Mg6NiPt5 (Cmmm)
functional: DFT (r2SCAN)
ħω_p (intraband, unscreened): 6.67 eV
minimum unscreened ħω_p over polarizations: 6.17 eV
lowest plasmon energy: 16.06 eV
−ε1/ε2 at 633 nm: 0.57
solar absorptance of an opaque sample: 31 %
VLT (10 nm film): 26 %

hexagonal LaMg3Zn3 (#176)
functional: DFT (r2SCAN)
ħω_p (intraband, unscreened): 3.55 eV
minimum unscreened ħω_p over polarizations: 3.42 eV
lowest plasmon energy: 12.09 eV
−ε1/ε2 at 633 nm: 0.70
solar absorptance of an opaque sample: 28 %
VLT (10 nm film): 19 %

Pd3Cu2Sn (Cmmm)
functional: DFT (r2SCAN)
ħω_p (intraband, unscreened): 5.28 eV
minimum unscreened ħω_p over polarizations: 4.82 eV
−ε1/ε2 at 633 nm: 0.51
solar absorptance of an opaque sample: 34 %
VLT (10 nm film): 31 %
width of the hyperbolic region: 0.00 eV

cubic Au2InSm (#225)
functional: DFT (r2SCAN)
ħω_p (intraband, unscreened): 6.04 eV
lowest plasmon energy: 12.20 eV
−ε1/ε2 at 633 nm: 1.5
solar absorptance of an opaque sample: 30 %
VLT (10 nm film): 39 %
average imaginary part of the interband relative permittivity (800–2500 nm): 44

orthorhombic Ge3La2Ni (#69)
functional: DFT (r2SCAN)
ħω_p (intraband, unscreened): 2.59 eV
minimum unscreened ħω_p over polarizations: 2.36 eV
lowest plasmon energy: 13.67 eV
solar absorptance of an opaque sample: 51 %
VLT (10 nm film): 27 %
width of the hyperbolic region: 0.00 eV

Zr2RhSi (Pmc21)
functional: DFT (r2SCAN)
ħω_p (intraband, unscreened): 2.76 eV
minimum unscreened ħω_p over polarizations: 1.96 eV
lowest plasmon energy: 16.71 eV
−ε1/ε2 at 633 nm: 0.03
solar absorptance of an opaque sample: 41 %
VLT (10 nm film): 20 %

cubic CuHfIrMg (#216)
functional: DFT (r2SCAN)
ħω_p (intraband, unscreened): 5.17 eV
lowest plasmon energy: 14.07 eV
−ε1/ε2 at 633 nm: 0.01
solar absorptance of an opaque sample: 43 %
VLT (10 nm film): 41 %
average imaginary part of the interband relative permittivity (800–2500 nm): 32

orthorhombic AgSbZn (#39)
functional: DFT (r2SCAN)
ħω_p (intraband, unscreened): 1.82 eV
minimum unscreened ħω_p over polarizations: 1.58 eV
lowest plasmon energy: 12.50 eV
solar absorptance of an opaque sample: 51 %
VLT (10 nm film): 16 %
width of the hyperbolic region: 0.00 eV